Task: estimate the DFT (PBEsol) result for TaNbAs2Sb2 (Cm).
Answer: E_f -0.4 eV/atom

Q: What does r2SCAN meta-GGA give for the (11-20) face of HgZnSeTe (P3m1) (film 4.3 angstroms in thickness)?
A: The calculated lowest direct band-gap energy E_dir is 2.413 eV.